Calculated properties

NaGdCu6O8 (Pm-3) by r2SCAN shifted to the HSE06 gap -> static index of refraction (electronic only) 2.60, electronic dielectric constant 6.76, real refractive index (589 nm) 2.90, direct-transition absorption onset at α = 1 × 10⁴ cm⁻¹ 2.58 eV, calculated absorption threshold measured from the band-gap energy 0.26 eV, direct-transition absorption onset at α = 10 × 10⁴ cm⁻¹ 2.94 eV
C17H14ClNO2 (P-1) by r2SCAN+rVV10 -> energy separation ΔE to the next valence band 0.01 eV
H4N2SO2 (Fdd2) by r2SCAN+rVV10 -> hole effective mass along b 2.3 m₀, a-axis hole mass mh,a 7.0 m₀, effective hole mass along the crystallographic c axis 12 m₀
L12 ZrIr3 by r2SCAN -> optical reflectivity R at 450 nm 54 %, optical reflectivity R at 550 nm 47 %, optical reflectivity R at 633 nm 53 %, optical reflectivity R at 650 nm 53 %
SrMn(PO4)2 (C2/m) by r2SCAN+U -> average Sr Bader charge 1.73 e, average Mn Bader charge 2.14 e, average P Bader charge 3.88 e, average O Bader charge -1.45 e
ZrTaMn2 (P4/mmm) by r2SCAN -> mean atomic volume 15.1 A^3/atom
Cs3NaPt2(CN)8·3H2O (C2/c) by r2SCAN+rVV10 -> me* 0.78 m₀
La2NiGeN (P21/m) by r2SCAN -> enthalpy of formation -1.02 eV/atom